DFT results

We ran r2SCAN on orthorhombic PtGeSe (Pca2₁) and found that its mean Bader basin volume (Pt) is 20.3 Å³, its mean Bader basin volume (Ge) is 14.7 Å³ and its mean Bader basin volume (Se) is 20.7 Å³. We ran r2SCAN on Ti2Ni2InBi (I-42d) and found that its mean Bader basin volume (Ti) is 11.7 Å³, its mean Bader basin volume (Ni) is 17.3 Å³, its mean Bader basin volume (In) is 22.0 Å³ and its mean Bader basin volume (Bi) is 26.7 Å³. When orthorhombic intermetallic HoAl (Pbcm) is calculated with r2SCAN, the mean Bader basin volume (Ho) is 19.4 Å³ and the mean Bader basin volume (Al) is 26.3 Å³. We ran r2SCAN on orthorhombic intermetallic LaY₂In (Imm2) and found that its mean Bader basin volume (La) is 31.7 Å³, its mean Bader basin volume (Y) is 25.9 Å³ and its mean Bader basin volume (In) is 42.3 Å³. When Cs3La2DyTe6 (C2/m) is calculated with r2SCAN+rVV10, the mean Bader basin volume (Cs) is 40.8 Å³, the mean Bader basin volume (La) is 23.9 Å³, the mean Bader basin volume (Dy) is 18.4 Å³ and the mean Bader basin volume (Te) is 51.3 Å³. We ran r2SCAN on monoclinic Ba₄Ir₃O₁₀ (barium iridium oxide) (P2₁/c) and found that its mean Bader basin volume (Ba) is 22.9 Å³, its mean Bader basin volume (Ir) is 11.9 Å³ and its mean Bader basin volume (O) is 12.8 Å³. We ran r2SCAN on hexagonal intermetallic La₃Al₄Sn₂ (P6̄2m) and found that its mean Bader basin volume (La) is 24.4 Å³, its mean Bader basin volume (Al) is 21.5 Å³ and its mean Bader basin volume (Sn) is 34.8 Å³. When ThTa6Cl18 (R-3) is calculated with r2SCAN+rVV10, the mean Bader basin volume (Th) is 20.2 Å³, the mean Bader basin volume (Ta) is 13.7 Å³ and the mean Bader basin volume (Cl) is 27.8 Å³.